NiPdBi₂ (P3̄m1) by r2SCAN meta-GGA -> colour CIELAB (L*) 83, colour CIELAB (a*) 0.00, colour CIELAB (b*) 2, colour CIELAB (C*) 2
Zr₅Ru₄Cu (P4/mmm) by r2SCAN meta-GGA -> colour CIELAB (L*) 77, colour CIELAB (a*) 1, colour CIELAB (b*) 5, colour CIELAB (C*) 5
GdCu (Pm3̄m) by r2SCAN meta-GGA -> colour CIELAB (L*) 71, colour CIELAB (a*) 7, colour CIELAB (b*) 4, colour CIELAB (C*) 8
MgFe₂P₂ (I4/mmm) by r2SCAN meta-GGA -> colour CIELAB (L*) 72, colour CIELAB (a*) 0.00, colour CIELAB (b*) 7, colour CIELAB (C*) 7
Pt2GaSn (P-6m2) by r2SCAN meta-GGA -> colour CIELAB (L*) 80, colour CIELAB (a*) 2, colour CIELAB (b*) 8, colour CIELAB (C*) 8
SrLaPt₂Zn₂ (P3̄m1) by r2SCAN meta-GGA -> colour CIELAB (L*) 78, colour CIELAB (a*) 4, colour CIELAB (b*) 10, colour CIELAB (C*) 11
La₃Si₂O (C2/c) by r2SCAN meta-GGA -> colour CIELAB (L*) 73, colour CIELAB (a*) -3, colour CIELAB (b*) 1, colour CIELAB (C*) 3
SrMgCuSn₂ (I4̄m2) by r2SCAN meta-GGA -> colour CIELAB (L*) 75, colour CIELAB (a*) -5, colour CIELAB (b*) 1, colour CIELAB (C*) 5
Mg3RhCu (Cmcm) by r2SCAN meta-GGA -> colour CIELAB (L*) 79, colour CIELAB (a*) 3, colour CIELAB (b*) -2, colour CIELAB (C*) 4
Sc₂Ga₂Al₃ (C2/m) by r2SCAN meta-GGA -> colour CIELAB (L*) 79, colour CIELAB (a*) -1, colour CIELAB (b*) 1, colour CIELAB (C*) 1
Ca2Rh5ZnP2 (P4/mbm) by r2SCAN meta-GGA -> colour CIELAB (L*) 78, colour CIELAB (a*) -1, colour CIELAB (b*) 7, colour CIELAB (C*) 7
La2RhIr3Si4 (P-4m2) by r2SCAN meta-GGA -> colour CIELAB (L*) 72, colour CIELAB (a*) 1, colour CIELAB (b*) 1, colour CIELAB (C*) 2
WMo4 (C2/m) by r2SCAN meta-GGA -> colour CIELAB (L*) 81, colour CIELAB (a*) 1, colour CIELAB (b*) -1, colour CIELAB (C*) 1
La₃Pt₂Cu₂Si₄ (Immm) by r2SCAN meta-GGA -> colour CIELAB (L*) 71, colour CIELAB (a*) -1, colour CIELAB (b*) 2, colour CIELAB (C*) 3
Ca2NiPd3Sb4 (P-4m2) by r2SCAN meta-GGA -> colour CIELAB (L*) 70, colour CIELAB (a*) 12, colour CIELAB (b*) 6, colour CIELAB (C*) 13
SrRhP (P2₁3) by r2SCAN meta-GGA -> colour CIELAB (L*) 75, colour CIELAB (a*) -3, colour CIELAB (b*) 3, colour CIELAB (C*) 4